Nb6PtIn (space group Pm-3) / DFT-r2SCAN / shear modulus of elasticity: 72.1 GPa / E-modulus: 192 GPa / Poisson's ratio σ: 0.33 / calculated density: 10 g/cc / K: 187 GPa / universal anisotropy index A^U: 0.34
At2 Si1 Sm2 (space group #166) / r2SCAN+rVV10 / m$_e$*: 0.29 m_e
ZrRhAl (space group Pnma) / DFT-r2SCAN / heat of formation: -0.9 eV per atom
C$_{10}$H$_{10}$Cl$_2$N$_2$O (space group #2) / DFT-r2SCAN / E$_g$ (r2SCAN, no SOC): 3.87 eV
Gd1 H3 Ni1 O7 S1 (space group #62) / r2SCAN+U shifted to the HSE06 gap / static index of refraction (electronic only): 1.70 / optical permittivity ε$_{opt}$: 2.88 / refractive index at 589 nm: 1.71 / optical anisotropy Δn in the long-wavelength limit: 0.021 / refractive-index anisotropy at 589 nm: 0.022 / Abbe's number: 68
Sc4Pd2CuAl (space group R-3m) / DFT-r2SCAN / V/N: 18 Å³/atom
kesterite Cu$_2$ZnSnSe$_4$ (space group #82) / DFT-r2SCAN / incompressibility: 64 GPa
C16H12I2 (space group R-3m) / r2SCAN+rVV10 / elastic stiffness C11: 17.0 GPa / elastic stiffness C12: 4.9 GPa / elastic stiffness C13: 9.7 GPa / elastic stiffness C33: 34.9 GPa / elastic stiffness C44: 12.0 GPa / elastic stiffness C14: 1.0 GPa
Ce1 I4 Tl1 (space group #12) / r2SCAN+rVV10 / conduction-band effective mass along b: 8.0 m_e
Au1 Fe1 O4 (space group #109) / r2SCAN+U / principal EFG component V$_{zz}$ at the Fe site: 4.79 ×10²¹ V/m² / EFG asymmetry parameter η at the Fe site: 0.31
As1 Ga2 S4 (space group #126) / DFT-r2SCAN / gallium 4s occupation number per atom: 0.9 / occupied Ga 4s band center relative to the valence band maximum: -7.38 eV / gallium 4p occupation number per atom: 1.6 / arsenic 4s occupation number per atom: 1.9 / occupied As 4s band center relative to the valence band maximum: -9.57 eV / arsenic 4p occupation number per atom: 2.7
Hf1 Pd1 Sc2 (space group #123) / DFT-r2SCAN / density of states at the Fermi level with spin-orbit coupling: 0.85 per eV per atom
NaCuTeSe3 (space group P21/m) / r2SCAN+rVV10 / V/N: 24 Å³/atom
YFeO4 (space group I41/amd) / r2SCAN+U shifted to the HSE06 gap / computed onset energy in excess of the band gap E$_g$: 0.44 eV / optical absorption edge at 10 μm⁻¹ (direct transitions only): 2.10 eV / coefficient of direct absorption for 589 nm light: 11 per μm / ideal solar cell efficiency η (thickness L = 0.5 μm, direct absorption): 16.7 %
Ca2 Ge2 Rh1 Ru1 (space group #115) / DFT-r2SCAN / Rh–Ge nearest-neighbor distance: 2.49 Å / Ru–Ge nearest-neighbor distance: 2.49 Å / Ca–Ru nearest-neighbor distance: 3.02 Å
Mg2 Pd5 Pt1 (space group #55) / DFT-r2SCAN / Fermi-level DOS projected onto Pd 4d orbitals (per eV per Pd atom): 0.90 / Fermi-level DOS projected onto Pt 5d orbitals (per eV per Pt atom): 1.14